Simulation summary

Within r²SCAN, the (111) spinel Sc2FeS4 surface (outermost layer a half layer of Sc, subsurface Fe) is found to have a directionally averaged tensile surface stress of 0.1 N/m.
Within r2SCAN+rVV10 with HSE06 band edges, a S-site vacancy in InSiS3 in C2/m (4i position, fractional coordinates 0.43, 0, 0.74) (remark: further charges may be stable) is found to have an unpaired electron count at charge 0 of 0.00, an unpaired electron count at charge -1 of 1 and an unpaired electron count at charge -2 of 0.00.
Within r2SCAN+rVV10, a (10-14)-oriented surface of cesium ytterbium sulfide CsYbS2 in R-3m (outermost layer S, subsurface CsYb) is found to have an E_vac − EF of 4.34 eV.
Se on the P site in AlSiP3 in Pnma (4c site (0.11, 0.25, 0.09), most favorable growth conditions for this defect) was studied in r2SCAN with HSE06 band edges, where its ΔEf(q = +1) with the Fermi energy at the VBM equals 0.10 eV, its ΔEf(q = 0) with the Fermi energy at the VBM equals 0.96 eV and its ΔEf(q = -1) with the Fermi energy at the VBM equals 2.19 eV.